Calculated properties

Task: estimate the r2SCAN+rVV10 result for the (100) surface of BaY2MgO5 (space group Pnma) (remark: about 0.5 eV less on a face of like energy).
Answer: VBM depth below vacuum (semi-local functional) 4.96 eV and CBM depth below vacuum (semi-local functional) 0.96 eV

Q: What does r2SCAN+rVV10 give for AlMg2AgSe4 (space group Pmn21)?
A: The crystallographic density Dx is 4.11 g/cm3, the energy relative to the most stable decomposition products is 10 meV atom⁻¹ and the cohesive energy is 3.75 eV per atom.

Q: What does r2SCAN meta-GGA give for HfMnLiSe4 (space group Imma)?
A: The largest site-resolved magnetic moment is 3.87 μB, the μ_0M_s is 0.00 T and the energy gain of the FM state over the most stable alternative spin configuration is -10 meV per magnetic atom.

Q: What does r2SCAN+rVV10 give for ReSn3Cd4Ag8Se12S4 (space group Cm)?
A: The formation energy per atom is -0.32 eV per atom.

Task: estimate the DFT (PBEsol) result for the (01-15) surface of Al2Ir3Ti3 (space group R3m).
Answer: γ_surf 2.30 J/m^2

Task: estimate the G0W0 with spin-orbit coupling result for TiSn7O40S8 (space group P-1).
Answer: calculated bandgap energy 5.93 eV

Q: What does r2SCAN meta-GGA give for the (100) surface of SmZn (space group Pm-3m)?
A: The γ_surf is 1.25 J/m^2.

Task: estimate the PET-MAD, on structures that it relaxed and DFT didn't result for the (131) surface of Cr5B6 (space group Cmmm) (remark: on (131), next to B and Cr).
Answer: machine-learned force field (MLFF) energy of side-by-side H2O dissociation products at MLFF-optimized geometries -0.82 eV